Y2NiSi3Se [Cmcm], (010) surface, no spin by DFT (r2SCAN) → work function 5.68 eV
Tl₂WO₆ [Pbcn] by DFT (r2SCAN) → density 9.69 g/cm³, energy above competing phases 28 meV/atom, cohesive energy 4.68 eV/atom
pyrochlore Lu2Ti2O7 [Fd-3m], ion: Cu, by: interstitial, directions: 1 by a learned potential (on structures that it relaxed and DFT didn't) → migration barrier for interstitial Cu along the easiest path, by a learned potential 0.93 eV
Hf₅Nb₄C₆ [C2/m], V_C⁰ by DFT (r2SCAN) → change of the net moment by a vacancy 0.00 μB